{"compound": "Fe5NiO8", "space_group": "No. 12", "method": "r²SCAN+U", "E_f [eV/atom]": -1.62}
{"compound": "Tl5ScO4", "space_group": "C2/c", "method": "r²SCAN+rVV10", "E_f [eV/atom]": -1.43}